Calculated properties

[DFT-r2SCAN] Hf3Mn4Si4 (Immm): mean atomic volume = 15 Å3/atom